Relaxed structures from a DFT study of an O vacancy near the interface of Si2N2O on Si(001)

They can include metastable forms and reference structures, such as a clean host or a free molecule. Learned potentials proposed many of the starting structures, and made any amorphous part.

A periodic cell (H8N50O24Si161, charge +2), relaxed in r2SCAN:
243
Lattice="11.5491 0 0 0 11.5491 0 -0.0578 0.2343 28.0609" pbc="T T T"
O 7.38 7.495 0.108
N 11.325 0.236 0.175
N 3.498 3.343 0.365
Si 9.493 3.918 0.701
Si 6.544 11.484 0.66
Si 1.38 0.341 0.889
Si 5.098 3.7 0.92
Si 5.915 7.63 0.864
Si 1.376 7.769 0.9
Si 9.704 0.102 0.982
Si 10.483 7.815 0.992
Si 2.07 4.034 1.132
Si 1.901 9.81 2.047
Si 5.808 1.808 2.117
Si 9.627 5.873 2.081
Si 5.964 9.647 2.105
Si 5.603 5.71 2.195
Si 9.526 2.075 2.252
Si 9.762 9.676 2.26
Si 1.675 2.098 2.419
Si 1.925 5.986 2.37
Si 3.9 9.761 3.376
Si 3.806 1.913 3.49
Si 7.654 5.812 3.45
Si 7.625 1.988 3.59
Si 11.475 5.782 3.599
Si 7.788 9.624 3.569
Si 0.097 9.753 3.621
Si 11.36 2.043 3.742
Si 3.834 5.927 3.686
Si 3.831 0.044 4.896
Si 3.83 3.883 4.879
Si 7.668 3.938 4.907
Si 7.684 7.704 4.916
Si 11.531 7.768 4.926
Si 3.864 7.897 4.918
Si 7.698 11.582 4.919
Si 11.512 0.08 5.023
Si 11.476 3.954 5.057
Si 1.927 0.073 6.302
Si 5.758 0.063 6.262
Si 1.927 3.893 6.279
Si 5.743 3.933 6.255
Si 9.539 3.931 6.342
Si 1.923 7.785 6.273
Si 5.768 7.804 6.296
Si 9.601 7.753 6.3
Si 9.576 11.598 6.341
Si 5.755 2.007 7.619
Si 1.931 5.831 7.619
Si 5.729 5.845 7.639
Si 1.918 1.994 7.662
Si 9.576 1.995 7.678
Si 9.58 5.843 7.693
Si 1.896 9.697 7.66
Si 5.759 9.722 7.665
Si 9.573 9.677 7.689
Si 3.846 2.021 9.001
Si 7.649 2.006 9.023
Si 11.525 2 9.001
Si 0.001 5.798 8.984
Si 3.82 5.816 9.016
Si 7.641 5.828 9.03
Si 3.828 9.715 9.02
Si 11.525 9.691 9.02
Si 7.653 9.719 9.055
Si -0.007 7.724 10.32
Si 3.818 7.757 10.332
Si 3.829 0.119 10.367
Si 7.65 0.113 10.411
Si 11.524 0.091 10.363
Si -0.016 3.899 10.398
Si 3.808 3.904 10.417
Si 7.643 3.903 10.419
Si 7.635 7.765 10.358
Si 9.603 7.722 11.639
Si 9.607 0.102 11.728
Si 1.906 0.165 11.72
Si 5.714 7.719 11.715
Si 1.907 7.756 11.689
Si 5.72 0.125 11.78
Si 1.887 3.898 11.811
Si 5.716 3.881 11.805
Si 9.6 3.889 11.759
Si 1.894 9.741 12.941
Si 9.607 9.652 12.945
Si 5.682 9.673 12.993
Si 5.73 5.818 13.127
Si 1.913 5.868 13.106
Si 9.553 5.852 13.054
Si 9.636 1.982 13.17
Si 1.878 1.998 13.253
Si 5.698 2.002 13.26
Si 7.66 9.538 14.223
Si 3.75 9.691 14.345
Si -0.006 9.824 14.276
Si 11.482 5.977 14.375
Si 7.718 1.942 14.531
Si 3.826 5.809 14.526
Si 7.665 5.769 14.479
Si 3.763 1.973 14.722
Si 11.503 2.051 14.679
Si 11.499 7.979 15.639
Si 7.614 11.377 15.594
Si 7.575 7.741 15.744
Si 3.742 7.814 15.741
Si -0.02 4.189 15.845
Si 7.811 3.886 15.913
Si 3.754 11.421 15.927
Si 11.413 11.513 15.908
Si 3.792 3.994 16.079
Si 9.551 8.213 16.9
Si 5.812 10.69 16.918
Si 1.797 7.86 17.105
Si 5.627 8.173 17.079
Si 9.354 11.143 17.148
Si 5.877 3.658 17.232
Si 9.73 4.432 17.341
Si 1.788 4.635 17.327
Si 1.752 11.082 17.291
O 9.271 1.015 17.997
N 1.683 6.287 18.017
N 1.733 9.429 18.019
N 9.142 9.608 18.019
N 6.065 2.188 18.261
H 10.088 3.354 18.286
O 5.316 7.261 18.439
O 1.479 3.498 18.483
Si 9.788 6.604 18.495
N 1.879 0.653 18.602
N 6.303 4.689 18.612
Si 6.116 0.497 18.753
N 8.297 7.2 19.134
Si 1.708 2.199 19.419
Si 5.489 5.96 19.423
Si 8.835 1.464 19.487
Si 6.635 3.261 19.504
Si 8.361 8.899 19.479
N 11.071 7.096 19.616
N 4.817 11.181 19.625
Si 3.259 0.301 19.726
Si 1.141 6.538 19.689
Si 1.474 9.393 19.759
N 7.476 0.492 19.879
N 3.353 2.022 19.948
H 7.906 6.721 19.941
O 6.865 9.404 19.938
N 8.238 3.026 19.96
N 4.094 5.114 19.983
N 2.154 7.874 20.331
O 10.116 1.165 20.437
N 2.383 10.616 20.602
Si 4.103 3.383 20.652
Si 11.026 8.526 20.657
O 5.699 3.103 20.835
N 1.333 5.296 20.787
O 6.275 6.442 20.818
Si 5.539 9.998 20.757
N 0.8 2.477 20.936
N 9.391 8.959 20.866
Si 3 5.457 21.245
N 4.766 8.576 21.427
Si 7.487 0.352 21.602
Si 10.837 2.069 21.589
Si 8.429 3.284 21.68
O 10.043 3.502 21.776
Si 1.338 3.886 21.787
Si 3.113 8.117 21.803
N 3.054 3.857 21.871
N 6.034 11.127 21.994
H 7.69 4.462 22.111
Si 5.952 7.439 22.091
O 0.028 8.264 22.184
Si 2.4 10.764 22.282
N 8.715 11.008 22.342
Si 8.765 9.325 22.432
N 8.032 1.793 22.491
N 3.075 6.568 22.516
O 3.604 0.194 22.626
N 7.267 8.442 22.665
O 1.059 11.389 22.885
N 2.644 9.255 22.991
Si 5.108 0.318 23.198
N 10.754 1.432 23.216
Si 9.134 0.739 23.413
N 5.165 2.028 23.376
H 6.052 2.513 23.409
N 0.81 4.257 23.434
N 5.407 6.404 23.469
H 6.96 8.7 23.606
Si 11.134 8.104 23.738
Si 0.812 1.082 23.898
O 7.96 6.07 23.878
N 10.557 6.525 23.923
N 9.766 9.156 23.899
N 2.205 2.115 23.961
Si 3.796 5.975 23.991
Si 3.881 2.608 24.297
N 3.503 4.314 24.434
Si 11.331 5.119 24.412
Si 6.54 5.964 24.62
Si 2.244 9.37 24.649
Si 1.897 3.674 24.66
Si 9.234 5.971 24.819
N 5.36 11.353 24.8
N 0.908 8.245 24.85
N 8.518 11.578 24.905
N 9.886 4.374 25.009
H 1.869 10.721 24.951
H 5.229 10.397 25.102
O 6.544 4.458 25.221
Si 9.21 10.045 25.267
N 3.224 6.782 25.413
O 0.57 0.715 25.464
O 6.449 7.095 25.799
O 3.493 9.29 25.756
N 0.673 5.554 25.871
Si 1.526 6.998 25.87
N 4.13 2.083 25.972
Si 5.407 0.965 26.06
N 6.856 1.947 26.148
O 8.078 9.194 26.086
O 8.947 6.706 26.244
N 9.792 1.75 26.328
N 1.634 3.252 26.333
O 10.401 10.5 26.295
Si 8.257 0.987 26.363
Si 9.764 3.448 26.431
Si 10.973 0.484 26.542
Si 6.872 3.617 26.592
Si 7.717 7.711 26.604
Si 3.574 7.933 26.655
Si 2.941 2.444 27.138
Si 0.796 4.437 27.244
N 8.369 3.892 27.354
N 2.005 7.672 27.397
O 5.45 11.646 27.453
O 5.786 4.228 27.586
H 10.021 8.201 27.645
N 10.789 3.993 27.691
O 2.409 1.028 27.799
O 4.728 8.005 27.751
N 8.145 0.292 28.013

A periodic cell (H8N50O24Si161, charge +2), relaxed in r2SCAN:
243
Lattice="11.5491 0 0 0 11.5491 0 -0.0578 0.2343 28.0609" pbc="T T T"
O 7.369 7.46 0.126
N 11.322 0.222 0.188
N 3.494 3.317 0.374
Si 9.483 3.889 0.74
Si 6.532 11.458 0.692
Si 1.379 0.313 0.918
Si 5.098 3.682 0.934
Si 5.905 7.613 0.9
Si 1.359 7.752 0.947
Si 9.695 0.077 1.008
Si 10.474 7.787 1.01
Si 2.071 4.003 1.168
Si 5.809 1.79 2.114
Si 9.616 5.85 2.095
Si 5.963 9.626 2.124
Si 1.895 9.792 2.063
Si 5.585 5.687 2.203
Si 9.517 2.042 2.268
Si 9.753 9.653 2.27
Si 1.666 2.065 2.434
Si 1.916 5.96 2.391
Si 3.895 9.738 3.396
Si 3.804 1.898 3.498
Si 7.641 5.793 3.463
Si 7.615 1.969 3.605
Si 11.464 5.754 3.616
Si 7.786 9.6 3.591
Si 0.087 9.729 3.636
Si 3.825 5.908 3.706
Si 11.351 2.023 3.758
Si 3.828 3.861 4.882
Si 7.664 3.917 4.91
Si 7.677 7.683 4.927
Si 11.525 7.745 4.932
Si 3.861 7.877 4.928
Si 3.823 11.576 4.898
Si 7.692 11.563 4.926
Si 11.504 0.057 5.028
Si 11.467 3.927 5.065
Si 1.92 0.054 6.306
Si 1.921 3.875 6.281
Si 5.736 3.918 6.261
Si 9.596 7.729 6.311
Si 1.917 7.765 6.283
Si 5.762 7.783 6.311
Si 5.75 11.591 6.267
Si 9.57 11.577 6.349
Si 9.532 3.915 6.35
Si 5.753 1.991 7.617
Si 1.931 5.807 7.622
Si 5.727 5.823 7.647
Si 1.915 1.978 7.662
Si 9.572 1.976 7.678
Si 9.577 5.82 7.701
Si 1.89 9.679 7.663
Si 5.754 9.705 7.672
Si 9.567 9.656 7.694
Si 3.841 2.005 9.001
Si 7.646 1.987 9.021
Si 11.521 1.982 9.004
Si 0.002 5.781 8.99
Si 3.814 5.798 9.022
Si 7.639 5.815 9.037
Si 3.821 9.695 9.025
Si 11.521 9.671 9.026
Si 7.648 9.701 9.061
Si -0.007 7.703 10.328
Si 3.817 7.736 10.337
Si 3.829 0.106 10.368
Si 7.648 0.099 10.412
Si -0.015 3.88 10.405
Si 3.811 3.886 10.423
Si 7.649 3.882 10.418
Si 7.632 7.746 10.366
Si 11.521 11.623 10.367
Si 9.601 7.711 11.641
Si 1.905 0.146 11.721
Si 1.907 7.74 11.696
Si 5.709 7.706 11.716
Si 9.602 11.636 11.727
Si 5.717 0.106 11.777
Si 1.886 3.879 11.816
Si 5.725 3.862 11.801
Si 9.598 3.872 11.764
Si 9.609 9.64 12.95
Si 1.9 9.725 12.951
Si 5.687 9.657 12.995
Si 5.74 5.797 13.124
Si 9.554 5.838 13.055
Si 1.915 5.853 13.114
Si 9.638 1.96 13.178
Si 1.883 1.976 13.259
Si 5.709 1.987 13.258
Si 7.656 9.527 14.217
Si 3.761 9.681 14.343
Si -0.007 9.818 14.268
Si 11.476 5.959 14.373
Si 7.719 1.912 14.532
Si 3.841 5.776 14.512
Si 7.668 5.758 14.482
Si 3.777 1.966 14.709
Si 11.505 2.022 14.676
Si 11.499 7.975 15.63
Si 7.637 11.347 15.613
Si 7.587 7.734 15.748
Si 3.782 7.783 15.718
Si -0.013 4.162 15.837
Si 7.789 3.858 15.904
Si 3.787 11.425 15.915
Si 11.41 11.486 15.931
Si 3.8 3.978 16.087
Si 9.559 8.225 16.906
Si 5.826 10.677 16.921
Si 1.822 7.801 17.012
Si 5.641 8.164 17.084
Si 5.877 3.656 17.242
Si 9.354 11.124 17.174
Si 1.799 11.154 17.238
Si 9.717 4.356 17.301
Si 1.79 4.596 17.301
O 9.282 1.007 18.016
N 1.679 6.277 18.018
N 1.844 9.412 17.963
N 9.149 9.584 18.099
N 6.066 2.182 18.292
H 10.071 3.352 18.325
Si 9.722 6.523 18.386
O 1.469 3.515 18.515
O 5.309 7.276 18.478
N 1.926 0.67 18.612
N 6.293 4.688 18.643
Si 6.141 0.484 18.747
N 8.288 7.138 19.127
Si 1.71 2.216 19.435
Si 5.494 5.969 19.449
Si 8.841 1.458 19.497
Si 6.634 3.257 19.523
Si 8.319 8.836 19.479
N 11.035 6.973 19.632
Si 2.097 9.334 19.592
Si 3.31 0.371 19.718
Si 1.159 6.486 19.662
N 4.83 11.179 19.653
N 7.491 0.468 19.891
H 7.881 6.638 19.912
N 3.362 2.061 19.976
N 8.233 3.011 19.987
N 4.1 5.143 20.042
O 6.856 9.371 19.989
N 2.132 7.871 20.376
O 10.123 1.16 20.451
N 2.434 10.618 20.593
Si 4.119 3.407 20.694
N 1.334 5.314 20.832
Si 5.541 10 20.797
O 5.707 3.115 20.867
O 6.286 6.466 20.85
N 0.801 2.481 20.954
Si 10.634 7.865 20.966
N 9.259 8.744 20.995
Si 3.002 5.452 21.301
N 4.737 8.573 21.469
Si 7.504 0.333 21.608
Si 10.835 2.063 21.606
Si 8.423 3.258 21.706
O 10.037 3.495 21.795
Si 1.339 3.874 21.827
N 3.052 3.857 21.905
Si 3.112 8.099 21.909
N 6.051 11.118 22.022
H 7.682 4.429 22.148
Si 5.93 7.42 22.145
O 0.025 8.114 22.218
Si 2.401 10.758 22.301
N 8.744 10.97 22.327
N 8.042 1.758 22.507
Si 8.688 9.307 22.545
N 3.045 6.557 22.578
O 3.623 11.71 22.621
N 7.189 8.455 22.783
O 1.06 11.409 22.848
N 2.581 9.251 23.022
Si 5.119 0.314 23.225
N 10.751 1.416 23.225
Si 9.142 0.708 23.435
N 5.15 2.022 23.385
H 6.039 2.5 23.472
N 0.805 4.243 23.461
N 5.386 6.365 23.49
H 6.846 8.714 23.71
Si 11.112 8.059 23.839
Si 0.805 1.075 23.912
O 7.949 6.039 23.876
N 10.529 6.484 23.941
N 9.766 9.128 23.937
N 2.198 2.101 23.968
Si 3.786 5.946 24.053
Si 3.873 2.584 24.337
N 3.492 4.291 24.468
Si 11.32 5.084 24.455
Si 6.533 5.932 24.639
Si 1.885 3.652 24.701
Si 2.205 9.363 24.701
Si 9.205 5.914 24.845
N 5.35 11.336 24.817
N 0.897 8.211 24.894
N 8.508 11.541 24.909
N 9.875 4.333 25.026
H 1.802 10.711 24.965
H 5.222 10.379 25.117
O 6.549 4.427 25.226
Si 9.207 10.027 25.319
N 3.222 6.773 25.449
O 0.555 0.689 25.463
O 6.444 7.077 25.797
O 3.464 9.284 25.773
N 0.67 5.521 25.895
Si 1.53 6.959 25.927
N 4.117 2.051 25.993
Si 5.399 0.938 26.096
N 6.845 1.92 26.148
O 8.072 9.158 26.099
N 9.782 1.717 26.317
O 8.928 6.667 26.253
O 10.415 10.477 26.305
Si 8.245 0.96 26.391
N 1.619 3.218 26.356
Si 9.75 3.411 26.462
Si 10.974 0.47 26.572
Si 6.862 3.588 26.614
Si 7.706 7.678 26.633
Si 3.562 7.933 26.699
Si 2.933 2.413 27.176
Si 0.787 4.396 27.291
N 8.356 3.858 27.372
N 2 7.658 27.429
O 5.445 11.606 27.466
O 5.762 4.213 27.576
N 10.773 3.963 27.706
H 10.023 8.171 27.655
O 2.398 0.989 27.802
O 4.741 8.019 27.752
N 8.136 0.264 28.014

A periodic cell (H8N50O24Si161, charge +1, net moment 1 μB), relaxed in r2SCAN:
243
Lattice="11.5491 0 0 0 11.5491 0 -0.0578 0.2343 28.0609" pbc="T T T"
O 7.374 7.472 0.122
N 11.32 0.213 0.188
N 3.496 3.319 0.377
Si 9.49 3.894 0.721
Si 6.536 11.462 0.68
Si 1.376 0.318 0.906
Si 5.096 3.679 0.935
Si 5.909 7.607 0.883
Si 1.37 7.747 0.919
Si 9.697 0.079 1
Si 10.479 7.791 1.007
Si 2.068 4.009 1.15
Si 5.806 1.787 2.123
Si 9.622 5.85 2.093
Si 5.96 9.624 2.116
Si 1.895 9.789 2.057
Si 5.595 5.687 2.206
Si 9.521 2.049 2.264
Si 9.756 9.654 2.271
Si 1.668 2.073 2.43
Si 1.92 5.963 2.383
Si 3.895 9.738 3.391
Si 3.801 1.894 3.501
Si 7.647 5.79 3.465
Si 7.62 1.967 3.603
Si 11.47 5.758 3.613
Si 7.783 9.599 3.585
Si 0.091 9.73 3.634
Si 3.828 5.907 3.702
Si 11.354 2.023 3.757
Si 3.826 3.861 4.888
Si 7.665 3.915 4.917
Si 7.678 7.682 4.929
Si 11.527 7.745 4.937
Si 3.86 7.875 4.931
Si 3.824 11.572 4.904
Si 7.693 11.56 4.929
Si 11.506 0.057 5.033
Si 11.47 3.93 5.068
Si 1.922 3.872 6.29
Si 5.737 3.913 6.267
Si 9.596 7.729 6.315
Si 1.918 7.764 6.287
Si 5.762 7.781 6.312
Si 1.921 11.6 6.313
Si 5.751 11.589 6.273
Si 9.534 3.911 6.356
Si 9.571 11.575 6.353
Si 5.751 1.986 7.628
Si 1.927 5.808 7.631
Si 1.913 1.974 7.672
Si 9.571 1.973 7.689
Si 5.725 5.822 7.653
Si 9.575 5.82 7.708
Si 1.891 9.676 7.673
Si 5.753 9.701 7.679
Si 9.567 9.655 7.702
Si 3.84 2 9.012
Si 7.644 1.984 9.035
Si 11.52 1.979 9.015
Si -0.002 5.777 8.999
Si 3.814 5.795 9.03
Si 7.636 5.808 9.045
Si 3.821 9.693 9.035
Si 11.52 9.668 9.035
Si 7.647 9.698 9.07
Si -0.011 7.701 10.337
Si 3.813 7.734 10.348
Si 3.825 0.101 10.382
Si 7.645 0.093 10.425
Si -0.019 3.877 10.414
Si 3.805 3.882 10.431
Si 7.64 3.88 10.434
Si 7.629 7.742 10.375
Si 11.519 11.619 10.378
Si 1.901 0.142 11.737
Si 1.903 7.735 11.707
Si 5.707 7.7 11.73
Si 9.598 7.703 11.654
Si 9.601 11.63 11.742
Si 5.714 0.104 11.794
Si 1.884 3.876 11.828
Si 5.712 3.859 11.82
Si 9.594 3.868 11.775
Si 9.604 9.632 12.963
Si 1.891 9.718 12.963
Si 5.678 9.652 13.008
Si 1.91 5.847 13.125
Si 5.725 5.796 13.144
Si 9.551 5.832 13.07
Si 9.634 1.959 13.188
Si 1.875 1.975 13.272
Si 5.696 1.982 13.278
Si 7.653 9.52 14.233
Si -0.013 9.8 14.291
Si 11.476 5.956 14.39
Si 3.75 9.67 14.361
Si 7.715 1.92 14.545
Si 3.824 5.787 14.542
Si 7.661 5.751 14.493
Si 3.762 1.949 14.738
Si 11.498 2.027 14.696
Si 7.617 11.354 15.613
Si 11.502 7.956 15.658
Si 7.576 7.724 15.758
Si 3.741 7.793 15.76
Si 7.809 3.866 15.928
Si -0.021 4.167 15.863
Si 3.751 11.398 15.947
Si 11.413 11.487 15.929
Si 3.789 3.971 16.098
Si 9.549 8.191 16.915
Si 5.812 10.668 16.931
Si 1.796 7.838 17.117
Si 5.629 8.153 17.092
Si 5.876 3.638 17.243
Si 9.352 11.12 17.159
Si 1.786 4.61 17.339
Si 1.754 11.06 17.302
Si 9.727 4.41 17.354
O 9.271 0.993 18.015
N 1.681 6.263 18.034
N 1.735 9.408 18.037
N 9.142 9.587 18.039
N 6.062 2.166 18.278
H 10.079 3.333 18.303
O 1.475 3.477 18.502
Si 9.785 6.583 18.507
O 5.315 7.24 18.456
N 1.877 0.63 18.62
N 6.3 4.667 18.629
Si 6.113 0.473 18.764
N 8.295 7.178 19.154
Si 1.706 2.176 19.433
Si 5.486 5.939 19.436
Si 8.831 1.442 19.501
Si 6.63 3.239 19.518
Si 8.361 8.878 19.492
N 11.067 7.074 19.633
N 4.814 11.16 19.644
Si 3.255 0.279 19.74
Si 1.136 6.514 19.7
Si 1.473 9.37 19.771
N 7.472 0.47 19.896
N 3.35 2 19.968
N 8.233 3.003 19.977
N 4.091 5.093 20
H 7.907 6.7 19.963
O 6.865 9.381 19.962
N 2.151 7.851 20.348
O 10.11 1.144 20.456
N 2.382 10.593 20.618
Si 4.099 3.362 20.668
Si 11.024 8.504 20.67
N 1.328 5.275 20.803
O 6.269 6.419 20.835
Si 5.535 9.978 20.772
O 5.695 3.082 20.852
N 9.39 8.94 20.882
N 0.796 2.456 20.953
Si 2.995 5.436 21.259
N 4.762 8.556 21.445
Si 7.483 0.33 21.617
Si 10.832 2.048 21.606
Si 8.423 3.26 21.695
O 10.037 3.48 21.793
Si 1.335 3.865 21.802
Si 3.108 8.095 21.818
N 3.05 3.837 21.886
N 6.031 11.104 22.012
H 7.685 4.438 22.128
Si 5.948 7.418 22.107
O 0.024 8.241 22.199
Si 2.395 10.741 22.297
Si 8.762 9.303 22.445
N 8.711 10.986 22.358
N 8.026 1.771 22.509
N 3.071 6.546 22.532
O 3.6 11.718 22.647
N 7.266 8.415 22.683
O 1.055 11.368 22.9
N 2.638 9.232 23.007
Si 5.104 0.296 23.215
N 10.749 1.41 23.232
Si 9.128 0.717 23.43
N 5.159 2.006 23.391
H 6.046 2.489 23.428
N 0.806 4.235 23.45
N 5.403 6.381 23.484
H 6.977 8.65 23.635
Si 11.129 8.081 23.752
Si 0.806 1.06 23.915
O 7.956 6.046 23.892
N 10.552 6.502 23.939
N 9.761 9.133 23.913
N 2.2 2.093 23.976
Si 3.792 5.953 24.006
Si 3.876 2.585 24.314
N 3.499 4.291 24.449
Si 11.328 5.096 24.43
Si 6.536 5.939 24.635
Si 1.892 3.652 24.677
Si 2.238 9.346 24.665
Si 9.23 5.946 24.835
N 5.357 11.332 24.817
N 0.902 8.221 24.865
N 8.511 11.555 24.921
N 9.882 4.351 25.024
H 1.861 10.697 24.965
H 5.229 10.375 25.117
O 6.542 4.434 25.234
Si 9.205 10.023 25.281
N 3.22 6.76 25.427
O 0.564 0.692 25.478
O 6.446 7.072 25.811
O 3.487 9.268 25.77
N 0.669 5.531 25.887
Si 1.521 6.975 25.887
N 4.124 2.059 25.988
Si 5.402 0.942 26.078
O 8.073 9.169 26.097
N 6.85 1.925 26.162
N 9.786 1.727 26.339
N 1.629 3.23 26.347
O 8.942 6.682 26.258
O 10.397 10.477 26.305
Si 8.251 0.964 26.383
Si 9.759 3.425 26.448
Si 10.968 0.462 26.56
Si 6.867 3.595 26.608
Si 7.713 7.687 26.62
Si 3.568 7.911 26.672
Si 2.937 2.42 27.156
Si 0.792 4.413 27.263
N 8.364 3.869 27.368
N 2.001 7.649 27.412
O 5.445 11.621 27.467
O 5.779 4.21 27.596
N 10.784 3.97 27.705
H 10.017 8.179 27.658
O 2.402 1.003 27.809
O 4.726 7.983 27.761
N 8.138 0.268 28.024

A periodic cell (H8N50O24Si161, charge +1, net moment 1 μB), relaxed in r2SCAN:
243
Lattice="11.5491 0 0 0 11.5491 0 -0.0578 0.2343 28.0609" pbc="T T T"
O 7.359 7.494 0.137
N 11.327 0.207 0.187
N 3.501 3.308 0.378
Si 9.489 3.881 0.743
Si 6.535 11.455 0.685
Si 1.382 0.306 0.916
Si 5.103 3.677 0.936
Si 5.895 7.623 0.904
Si 1.365 7.747 0.936
Si 9.698 0.071 1.001
Si 10.478 7.785 1.008
Si 2.078 3.994 1.168
Si 5.812 1.786 2.115
Si 9.619 5.848 2.092
Si 5.957 9.633 2.129
Si 1.896 9.786 2.063
Si 5.586 5.689 2.2
Si 9.521 2.034 2.268
Si 9.754 9.65 2.268
Si 1.669 2.058 2.434
Si 1.919 5.956 2.385
Si 3.893 9.74 3.4
Si 3.807 1.895 3.499
Si 7.642 5.793 3.46
Si 7.619 1.966 3.605
Si 11.467 5.754 3.612
Si 7.786 9.6 3.59
Si 0.087 9.727 3.635
Si 3.826 5.908 3.704
Si 11.354 2.02 3.759
Si 3.829 3.861 4.88
Si 7.665 3.917 4.907
Si 7.677 7.683 4.926
Si 11.526 7.744 4.931
Si 3.861 7.876 4.929
Si 3.823 11.577 4.902
Si 7.694 11.562 4.927
Si 11.505 0.055 5.029
Si 11.468 3.927 5.062
Si 1.919 0.055 6.309
Si 1.921 3.877 6.28
Si 5.737 3.92 6.259
Si 9.533 3.917 6.349
Si 9.597 7.73 6.31
Si 1.917 7.766 6.283
Si 5.763 7.784 6.311
Si 5.751 11.592 6.269
Si 9.572 11.578 6.351
Si 5.754 1.993 7.617
Si 1.93 5.809 7.622
Si 5.727 5.824 7.647
Si 1.914 1.981 7.662
Si 9.572 1.979 7.679
Si 9.577 5.821 7.702
Si 1.89 9.68 7.665
Si 5.755 9.706 7.673
Si 9.567 9.657 7.696
Si 3.84 2.009 9
Si 7.646 1.991 9.023
Si 11.521 1.986 9.006
Si 0.001 5.784 8.992
Si 3.814 5.802 9.022
Si 7.639 5.818 9.039
Si 3.821 9.697 9.026
Si 11.521 9.674 9.029
Si 7.648 9.704 9.064
Si -0.007 7.707 10.331
Si 3.816 7.739 10.338
Si 3.829 0.111 10.366
Si 7.648 0.103 10.413
Si -0.016 3.884 10.408
Si 3.81 3.89 10.423
Si 7.647 3.886 10.421
Si 7.631 7.75 10.369
Si 11.521 11.627 10.369
Si 9.6 7.716 11.645
Si 1.907 0.151 11.721
Si 1.908 7.745 11.698
Si 5.708 7.712 11.718
Si 9.602 11.642 11.73
Si 5.714 0.113 11.776
Si 1.887 3.885 11.819
Si 5.722 3.869 11.803
Si 9.597 3.878 11.768
Si 9.609 9.646 12.954
Si 1.901 9.732 12.952
Si 5.684 9.665 12.994
Si 5.736 5.805 13.127
Si 9.553 5.844 13.061
Si 1.914 5.859 13.118
Si 9.638 1.967 13.18
Si 1.883 1.982 13.26
Si 5.706 1.992 13.259
Si 7.652 9.536 14.217
Si 3.761 9.686 14.345
Si -0.005 9.824 14.271
Si 11.477 5.966 14.377
Si 7.714 1.921 14.53
Si 3.838 5.787 14.52
Si 7.663 5.767 14.484
Si 3.776 1.972 14.714
Si 11.507 2.031 14.678
Si 11.495 7.983 15.633
Si 7.638 11.358 15.611
Si 7.585 7.746 15.747
Si 3.776 7.795 15.729
Si -0.014 4.169 15.842
Si 7.789 3.866 15.901
Si 3.785 11.428 15.92
Si 11.408 11.496 15.931
Si 3.797 3.986 16.093
Si 9.554 8.24 16.902
Si 5.829 10.685 16.923
Si 1.813 7.808 17.026
Si 5.644 8.171 17.087
Si 5.878 3.662 17.245
Si 9.353 11.127 17.176
Si 1.792 11.153 17.246
Si 9.707 4.383 17.291
Si 1.788 4.616 17.313
O 9.279 1.014 18.013
N 1.689 6.287 18.02
N 1.827 9.422 17.97
N 9.148 9.597 18.078
N 6.066 2.189 18.291
H 10.055 3.358 18.298
Si 9.754 6.544 18.383
O 1.471 3.52 18.514
O 5.309 7.277 18.471
N 1.924 0.68 18.608
N 6.293 4.692 18.642
Si 6.139 0.491 18.751
N 8.293 7.151 19.094
Si 1.71 2.223 19.438
Si 8.841 1.467 19.497
Si 6.634 3.264 19.526
Si 5.498 5.976 19.45
Si 8.368 8.842 19.51
N 11.018 6.971 19.583
Si 2.037 9.337 19.609
N 4.828 11.183 19.648
Si 3.307 0.371 19.717
Si 1.11 6.517 19.663
N 7.488 0.483 19.889
H 7.895 6.644 19.878
N 3.361 2.063 19.977
N 8.234 3.021 19.991
N 4.101 5.145 20.035
O 6.867 9.386 19.963
O 10.125 1.169 20.447
N 2.144 7.87 20.368
N 2.421 10.627 20.589
Si 4.114 3.416 20.692
N 1.329 5.328 20.823
O 6.29 6.469 20.848
Si 5.557 9.992 20.784
O 5.703 3.121 20.867
N 0.8 2.49 20.955
N 9.294 8.737 20.974
Si 10.375 7.41 21.139
Si 2.993 5.465 21.285
N 4.745 8.575 21.465
Si 7.506 0.334 21.605
Si 10.836 2.065 21.607
Si 8.426 3.266 21.711
O 10.04 3.493 21.804
Si 1.327 3.895 21.82
N 3.043 3.869 21.899
Si 3.113 8.102 21.891
N 6.049 11.122 22.011
Si 5.947 7.432 22.143
H 7.684 4.434 22.162
O -0.022 8.016 22.183
Si 2.397 10.76 22.294
N 8.742 10.974 22.32
N 8.042 1.761 22.508
Si 8.726 9.297 22.492
N 3.057 6.561 22.57
O 3.618 11.715 22.619
N 7.2 8.471 22.772
O 1.063 11.413 22.853
N 2.587 9.254 23.011
Si 5.117 0.314 23.212
N 10.752 1.416 23.227
Si 9.143 0.7 23.424
N 5.149 2.022 23.384
H 6.036 2.506 23.449
N 0.8 4.252 23.465
N 5.397 6.368 23.492
H 6.837 8.779 23.676
Si 11.134 8.048 23.784
Si 0.805 1.077 23.911
O 7.96 6.055 23.914
N 9.789 9.133 23.912
N 2.197 2.106 23.972
Si 3.794 5.949 24.041
N 10.536 6.495 24.043
Si 3.871 2.586 24.33
N 3.495 4.293 24.467
Si 11.316 5.08 24.475
Si 6.536 5.942 24.65
Si 1.886 3.661 24.702
Si 2.211 9.356 24.686
N 5.354 11.335 24.807
Si 9.207 5.912 24.893
N 0.911 8.203 24.875
N 8.519 11.532 24.907
N 9.874 4.321 25.049
H 1.811 10.703 24.962
H 5.225 10.377 25.103
O 6.554 4.432 25.237
Si 9.223 10.009 25.29
N 3.231 6.765 25.449
O 0.561 0.686 25.465
O 6.427 7.078 25.819
O 3.474 9.28 25.76
N 0.695 5.503 25.907
Si 1.532 6.958 25.913
N 4.123 2.049 25.99
Si 5.405 0.936 26.083
N 6.854 1.915 26.146
O 8.093 9.141 26.087
N 9.788 1.702 26.331
O 8.898 6.629 26.316
O 10.417 10.464 26.303
Si 8.251 0.945 26.381
N 1.625 3.205 26.36
Si 9.758 3.394 26.474
Si 10.978 0.452 26.567
Si 6.871 3.582 26.615
Si 7.697 7.679 26.642
Si 3.564 7.932 26.688
Si 2.939 2.404 27.172
Si 0.796 4.384 27.294
N 8.362 3.837 27.387
N 2 7.66 27.42
O 5.45 11.606 27.46
O 5.773 4.203 27.584
N 10.783 3.95 27.719
H 10.026 8.17 27.654
O 2.409 0.981 27.809
O 4.726 8.026 27.764
N 8.138 0.254 28.014
